HSE run on cassiterite (SnO2), indium dopant on a tin site (InSn), charge +1, spin 1, about C2v symmetry, nucleus: Sn with 6 O at 2.05 to 2.08 Å, 4.79 Å from the atom with the most spin, mean of 4 alike (remark: the isotropic part lacks core polarization) finished: isotropic component of the tin-119 hyperfine tensor = 8.59 MHz, anisotropic ¹¹⁹Sn hyperfine coupling constant b (A∥ = a + 2b) = -0.46 MHz